{"compound": "Rb2TiF5", "space_group": "P4/mmm", "system": "Sn substituting for Ti, 1 in 4", "method": "r²SCAN", "substitutional energy [eV]": 4.83}
{"compound": "AuSnInSe3", "space_group": "Cmcm", "system": "Pb substituting for Sn, 1 in 6", "method": "HSE", "remark": "doubtful: it includes the strain energy of another functional's geometry", "substitutional energy [eV]": -0.27}
{"compound": "CaF₂", "space_group": "Fm-3m", "system": "Er_Ca, 1/8 substitution", "method": "GGA-PBEsol", "substitutional energy [eV]": 0.93}
{"compound": "GaHg₂AgTe₄", "space_group": "I-42m", "system": "Cd_Hg, 1/8 substitution", "method": "SevenNet-l3i5 (machine-learned potential)", "substitutional energy [eV]": -0.56}